Computed values

BaGdMo2O6 (P21) by r2SCAN+U => calculated minimum vertical gap between the valence and conduction bands 1.53 eV
Cs2LiAlF6 (R-3m) by DFT-r2SCAN => volume per atom 15.7 Å^3/atom
Ba2O(O2) (P4/mmm) by DFT-r2SCAN => heat of formation -2.30 eV per atom
ThSnOS2 (P4/nmm), compare: mixture by RPBE against the same mixture => ΔE_RPBE vs. competing-phase mixture 34 meV/atom